crystal & symmetry & system & functional & E_strain at tensile strain ε = 1% [meV/atom] & E_strain at tensile strain ε = 2.5% [meV/atom] & E_strain at tensile strain ε = 5% [meV/atom] & E_strain at tensile strain ε = 7.5% [meV/atom] & E_strain at tensile strain ε = 10% [meV/atom] & E_strain at tensile strain ε = 12.5% [meV/atom] \\
\hline
InP & F-43m, cubic & ordered alloy with Al on 1 of 8 In sites, charge-neutral In7AlP8 cell with F-43m symmetry, under [111] uniaxial tensile stress, remaining stresses zero & r²SCAN & 0.9 & 5.7 & 22.2 & 48.8 & 84.2 & 126.5 \\